| formula | space group | theory | volume [Å³/atom] |
|---|---|---|---|
| K₃Pt₅Au | Imma, orthorhombic | r2SCAN meta-GGA | 19.8 |